band alignment (HSE06, as a correction to r2SCAN) run on TlAlSiO4 in P21/c, (010) surface finished: barrier for electrons from InP by HSE06 = 1.31 eV, barrier for holes from InP by HSE06 = 2.16 eV, limiting barrier from InP by HSE06 at the most stable face = 1.31 eV
HSE run on Mo4InO6 in No. 127 finished: largest atomic moment = 0.27 μB, magnetisation = 0.09 T
r²SCAN run on In2TeSe in R3m finished: volume = 34.0 Å³/atom
HSE run on BaRh2Si9 in C2/c finished: calculated band gap = 0.35 eV